Simulation summary

Formula	Space group	Case	Functional	Strain energy per atom [meV/atom]	Mean in-plane normal stress in the tension-positive convention [GPa]
IrPtGeSi	Pm, no. 6	+3.6% isotropic strain within the (001) plane	PET-OMAD-S (machine-learned potential)	32.65	9.013